PBEsol gives SrEuCa2Mg2P2As2 (Cm) (1 + 1 superlattice) a mean distance from Sr to its 9 nearest neighbours of 3.328 Å and a mean distance from Eu to its 9 nearest neighbours of 3.263 Å.